{"compound": "HCHO adsorbate on D0₂₃-type ZrAl3(110), Al termination", "method": "rev-vdW-DF2", "remark": "this method missed its lab check", "E_ads (negative if bound) [eV]": -1.85, "formation energy E_f with respect to gaseous CH4, H2O and H2 [eV]": 0.49}
{"compound": "SiH4/acac-covered CoSi2(111) (Si-terminated, 3.4 acac/nm²)", "system": "1.49 nm² cell, acac: acetylacetonate", "method": "r2SCAN+rVV10//rev-vdW-DF2", "remark": "the same calculation in rev-vdW-DF2 missed its lab check on clean surfaces; the surface itself rearranges; the layer rearranges into a lower form than its reference; the layer has a lower arrangement that the search missed", "E_ads (negative if bound) [eV]": -0.18}
{"compound": "SiMe3(NMe2) adsorbed on diamond(111), with one H on each top C atom", "system": "molecular adsorption, coverage 1.14 nm⁻²", "method": "HSE06-D3//r2SCAN+rVV10", "remark": "not checked against measurements", "adsorption energy E_ads (negative = exothermic) [eV]": -0.54}
{"compound": "clean monoclinic ZrO2(001) substrate after CH4 adsorption", "system": "molecular adsorption, coverage 0.93 nm⁻²", "method": "r2SCAN+rVV10", "remark": "the surface is metastable, as it has a lower form", "adsorption energy E_ads (negative = exothermic) [eV]": -0.27}
{"compound": "Cl2 on bare La2O3(0001) in its hexagonal polymorph", "system": "molecular adsorption, coverage 0.83 nm⁻²", "method": "ωB97M-V//r2SCAN+rVV10", "remark": "not checked against measurements; partly dissociated, with a bond stretched by over 18%", "adsorption energy E_ads (negative = exothermic) [eV]": -0.78}
{"compound": "atomic Cl adsorbed on Si-terminated C54-TiSi2(111) precovered with 10.3 CH3 per nm²", "system": "1.36 nm² cell", "method": "r2SCAN+rVV10//rev-vdW-DF2", "remark": "the same calculation in rev-vdW-DF2 missed its lab check on clean surfaces; the surface itself rearranges; the layer rearranges into a higher form than its reference, and a lower one may exist; an adsorbed state may be short-lived; the layer has a lower arrangement that the search missed; may include a further rebuilding of the surface", "E_ads (negative if bound) [eV]": -3.05}
{"compound": "CH3CH2I* on Ru(0001) at an acac precoverage of 2.5 nm⁻²", "system": "1.59 nm² cell, acac: acetylacetonate", "method": "rev-vdW-DF2", "remark": "this method missed its lab check on clean surfaces", "E_ads (negative if bound) [eV]": -1.61}
{"compound": "Ni(iPr-amd)2 adsorbed on Al/Ni-terminated NiAl(110) precovered with 2.4 CH3 per nm²", "system": "1.64 nm² cell, iPr-amd: N,N'-diisopropylacetamidinate", "method": "r2SCAN+rVV10//rev-vdW-DF2", "remark": "the same calculation in rev-vdW-DF2 missed its lab check on clean surfaces", "E_ads (negative if bound) [eV]": -2.56}
{"compound": "SiH3CH3 adsorbed on Si-terminated NiSi2(111) precovered with 15.6 Ni per nm²", "system": "1.15 nm² surface supercell", "method": "RPBE//rev-vdW-DF2", "remark": "the same calculation in rev-vdW-DF2 missed its lab check on clean surfaces", "E_ads (negative if bound) [eV]": -0.86}
{"compound": "XeF2 on pristine cubic (bixbyite) Y2O3(111)", "system": "molecular adsorption, coverage 0.52 nm⁻²", "method": "r2SCAN+rVV10", "remark": "not checked against measurements; at best metastable, as a reacted form is lower in r2SCAN+rVV10", "adsorption energy E_ads (negative = exothermic) [eV]": -0.52}
{"compound": "TaCl5-adsorbed hydroxylated wurtzite ZnO(0001) slab with 5.6 bridging OH/nm²", "system": "molecular adsorption, coverage 0.92 nm⁻²", "method": "r2SCAN+rVV10", "remark": "not checked against measurements; the slab has an unscreened polarization field; at best metastable, as a reacted form is lower in r2SCAN+rVV10; a bond of the surface opens", "adsorption energy E_ads (negative = exothermic) [eV]": -4.15}
{"compound": "SiMe2(NMe2)2 adsorbed on bare Pd(111)", "system": "coverage 0.95 per nm², intact", "method": "rev-vdW-DF2", "remark": "the same calculation in r2SCAN+rVV10 missed its lab check", "adsorption energy E_ads (negative = exothermic) [eV]": -1.53}
{"compound": "Al(N(CH3)2)3 adsorbed on Al-terminated θ-CuAl2(001) precovered with 2.2 dmap per nm²", "system": "1.83 nm² cell, dmap: 1-dimethylamino-2-propoxide", "method": "optB88-vdW//rev-vdW-DF2", "remark": "the same calculation in rev-vdW-DF2 missed its lab check on clean surfaces; the layer rearranges into a higher form than its reference, and a lower one may exist", "E_ads (negative if bound) [eV]": -1.35, "change in adsorption energy relative to the clean surface (positive = weaker binding) [eV]": 1.44}
{"compound": "AlH3(N(CH3)3) adsorbed on Al/Ir-terminated IrAl(110) precovered with 15.6 Ir per nm²", "system": "1.02 nm² surface supercell", "method": "RPBE//rev-vdW-DF2", "remark": "the same calculation in rev-vdW-DF2 missed its lab check on clean surfaces; a bond is so stretched that an adsorbate may be little more than its pieces; an adsorbed state may be short-lived; it may split as it lands", "E_ads (negative if bound) [eV]": -2.92}
{"compound": "BCl3 adsorbed on Ge(111), with one Cl on each top Ge atom", "system": "coverage 0.80 per nm², intact", "method": "RPBE-D3//r2SCAN+rVV10", "remark": "not checked against measurements", "adsorption energy E_ads (negative = exothermic) [eV]": -0.23}
{"compound": "NH3 on F/Mo(321) at an F precoverage of 10.8 atoms/nm²", "system": "1.11 nm² surface supercell", "method": "RPBE//rev-vdW-DF2", "remark": "the same calculation in rev-vdW-DF2 missed its lab check on clean surfaces", "E_ads (negative if bound) [eV]": -0.27, "change in adsorption energy relative to the clean surface (positive = weaker binding) [eV]": 0.49}
{"compound": "SiMe3(NMe2) adsorbed on α-cristobalite SiO2(101) with 4.9 Cl per nm²", "system": "coverage 0.61 per nm², intact", "method": "HSE06-D3//r2SCAN+rVV10", "remark": "not checked against measurements", "adsorption energy E_ads (negative = exothermic) [eV]": -0.48}
{"compound": "SiH3N(CH3)2 adsorbed on Ni/Si-terminated NiSi(111) precovered with 1.9 ethylcyclopentadienyl groups per square nanometre", "system": "1.54 nm² surface supercell", "method": "rev-vdW-DF2", "remark": "this method missed its lab check on clean surfaces", "E_ads (negative if bound) [eV]": -0.74}
{"compound": "N2 adsorbate on 4H-SiC(0001) with a complete Si–H termination layer", "system": "molecular adsorption, coverage 1.02 nm⁻²", "method": "HSE06-D3//r2SCAN+rVV10", "remark": "not checked against measurements", "adsorption energy E_ads (negative = exothermic) [eV]": -0.10}
{"compound": "Ir(100) with adsorbed cyclo-C(CO)CHCHCHCH", "method": "RPBE//rev-vdW-DF2", "remark": "the same calculation in rev-vdW-DF2 missed its lab check", "E_ads (negative if bound) [eV]": -2.41, "formation energy E_f with respect to gaseous H2O, CH4 and H2 [eV]": 7.36}
{"compound": "SiH3N(CH3)2 on Si-terminated tetragonal MoSi2(112) with 5.6 preadsorbed I atoms per nm²", "system": "1.24 nm² surface supercell", "method": "r2SCAN+rVV10//rev-vdW-DF2", "remark": "the same calculation in rev-vdW-DF2 missed its lab check on clean surfaces; the surface itself rearranges; the layer rearranges into a higher form than its reference, and a lower one may exist; the search may have missed a lower arrangement of the layer", "E_ads (negative if bound) [eV]": -0.57, "change in adsorption energy relative to the clean surface (positive = weaker binding) [eV]": 0.81}
{"compound": "N2 adsorbed on Rh(211) with a precoverage of 9.4 NH nm⁻²", "system": "1.07 nm² surface supercell", "method": "r2SCAN+rVV10//rev-vdW-DF2", "remark": "the same calculation in rev-vdW-DF2 missed its lab check on clean surfaces; the slab's lower magnetic state isn't used", "E_ads (negative if bound) [eV]": -0.35, "change in adsorption energy relative to the clean surface (positive = weaker binding) [eV]": 0.58}
{"compound": "BCl3/GaAs(100)-(2×2), As dimers with one H apiece", "system": "molecular adsorption, coverage 0.78 nm⁻²", "method": "rev-vdW-DF2//r2SCAN+rVV10", "remark": "not checked against measurements", "adsorption energy E_ads (negative = exothermic) [eV]": -0.62}
{"compound": "SiH3N(CH3)2 on the PF3-modified Mo3Si(110) slab (silicon termination, initial PF3 surface density 3.7 per nm²)", "system": "1.35 nm² surface supercell", "method": "RPBE//rev-vdW-DF2", "remark": "the same calculation in rev-vdW-DF2 missed its lab check on clean surfaces; the layer rearranges into a higher form than its reference, and a lower one may exist", "E_ads (negative if bound) [eV]": 0.40, "change in adsorption energy relative to the clean surface (positive = weaker binding) [eV]": 1.51}